Simulation summary

Within PBE, WC-type tantalum carbide [P-6m2] is found to have an electronic density of states near the Fermi level (within about 0.2 eV) of 0.807 states/eV per atom and a ⟨vF⟩ of 3.744 10⁵ m/s.
tetragonal AgLaSb2 [P4/nmm] ((100) biaxial strain, ε = -2.4%) was studied in PBEsol (remark: doubtful), where its electronic density of states near the Fermi level (within about 0.2 eV) equals 0.301 states/eV per atom and its strain energy equals 11.46 meV/atom.
Within PBE, monoclinic GeNiSiTi [Pm] ((001) biaxial strain, ε = -0.8%) is found to have an electronic density of states near the Fermi level (within about 0.2 eV) of 0.594 states/eV per atom, a strain energy of 0.997 meV/atom and a mean in-plane stress (negative in compression) of -1.400 GPa.
Within PBE, tetragonal CNbSiTi [P4/mmm] (under 4.5 GPa) is found to have an electronic density of states near the Fermi level (within about 0.2 eV) of 0.436 states/eV per atom and a ⟨vF⟩ of 4.906 10⁵ m/s.